Compound, Space group, System, Functional, Remark, Electrical resistivity as a 5 nm thin film at 295 K [μΩ-cm], Electrical resistivity as a 10 nm thin film at 295 K [μΩ-cm], Electrical resistivity as a 20 nm thin film at 295 K [μΩ-cm]
hexagonal tungsten monocarbide, P-6m2, "(10-10) surface orientation, [0001] transport direction, no grain boundaries, purely diffuse surface scattering", r2SCAN + a Boltzmann size-effect model, not checked against measurements; its bulk resistivity comes from a calculation that missed its lab check, 32.4, 23.5, 18.3